Simulation summary

Crystal & System & Theory & Remark & Result \\
\hline
freestanding (101)-oriented rutile TiO2 (P42/mnm) film 6 cation layers thick & 2×1 cell, with 1 × (O replaced by 2 F) on each face per 50 Å² cell & r²SCAN+rVV10 & not checked against measurements; the k-mesh can miss a band edge & electron affinity (from the bulk band edge, mean of both faces) 5.45 eV \\
substrate-free film of 10 cation layers cut parallel to (11-20) from a wurtzite-type ZnO crystal (P63mc) & 1 HCl adsorbed on each surface per 29 Å² cell & one-shot HSE06 on r²SCAN+rVV10 orbitals and geometries & not checked against measurements; sensitive to the arrangement of H; the k-mesh can miss a band edge & electron affinity (from the bulk band edge, mean of both faces) 5.64 eV \\
substrate-free HfO2 film with a thickness of 8 cation layers, cut parallel to the (011) plane of the polar Pca21 crystal & polar direction c, strained -3% along both in-plane directions, compensating ions added per 35 Å² cell: 1 OH⁻ on the positive side, 1 H⁺ on the negative side & HSE06 on r²SCAN+rVV10 geometries & not checked against measurements; it may have no barrier to the lower form; sensitive to the arrangement of H; only metastable; the k-mesh can miss a band edge & electron affinity (from the bulk band edge, polarization's positive face) 1.90 eV; electron affinity (from the bulk band edge, polarization's negative face) 1.08 eV \\
a free-standing (011) film of 6 cation layers cut from polar orthorhombic (Pca21) ZrO2 & polar axis c, 1×2 cell, with 1 × (O²⁻ added on the positive face and O²⁻ taken off on the negative face) per 76 Å² cell & HSE06 on r²SCAN+rVV10 geometries & not checked against measurements; the k-mesh can miss a band edge & electron affinity (from the bulk band edge, polarization's positive face) 1.56 eV; electron affinity (from the bulk band edge, polarization's negative face) 1.23 eV \\
freestanding AlN thin film with (110) surfaces and 7 cation layers derived from the Fm-3m rocksalt structure & before adsorption & r²SCAN+rVV10 & not checked against measurements; the k-mesh can miss a band edge & electron affinity (from the bulk band edge, mean of both faces) 0.07 eV \\
free-standing fluorite (Fm-3m) CeO2(110) slab with 8 cation layers & 2 HF adsorbed on each surface per 42 Å² cell & one-shot HSE06 on r²SCAN+rVV10 orbitals and geometries & not checked against measurements; sensitive to the arrangement of H; one-shot gaps come out too wide in this compound; the k-mesh can miss a band edge & electron affinity (face with the higher vacuum level) 4.77 eV; electron affinity (face with the lower vacuum level) 2.87 eV; calculated band gap (counting any surface states) 4.36 eV \\
6-cation-layer α-Al2O3(11-20) slab (corundum, R-3c) in vacuum & Miller indices referred to a 4.8 × 4.8 × 13.0 Å cell, 5 H2O adsorbed per 36 Å² surface cell on each side & one-shot HSE06 on r²SCAN+rVV10 orbitals and geometries & not checked against measurements; some molecules are loosely bound and turn easily; sensitive to the arrangement of H; the k-mesh can miss a band edge & electron affinity (from the bulk band edge, mean of both faces) -0.01 eV \\
substrate-free Hf0.5Zr0.5O2 film with a thickness of 3 cation layers, cut parallel to the (111) plane of the polar Pca21 crystal & bare faces, alternately stacked Hf and Zr planes, polar direction parallel to c & one-shot HSE06 on r²SCAN+rVV10 orbitals and geometries & not checked against measurements; the k-mesh can miss a band edge & electron affinity (from the bulk band edge, polarization's positive face) 1.90 eV; electron affinity (from the bulk band edge, polarization's negative face) 2.78 eV \\
C2/m β-Ga2O3 as a free-standing (100) film of 6 cation layers & orientation referred to a 12.2 Å × 3.0 Å × 5.8 Å cell, 2×1 periodic cell, after adsorption of 2 HCl per 35 Å² on each face & one-shot HSE06 on r²SCAN+rVV10 orbitals and geometries & not checked against measurements; sensitive to the arrangement of H; the k-mesh can miss a band edge & electron affinity (from the bulk band edge, mean of both faces) 4.63 eV \\
a free-standing (100) film of 10 cation layers cut from rutile (P42/mnm) SnO2 & bare & one-shot HSE06 on r²SCAN+rVV10 orbitals and geometries & not checked against measurements; a one-shot gap may be too wide; the k-mesh can miss a band edge & electron affinity (from the bulk band edge, mean of both faces) 6.38 eV \\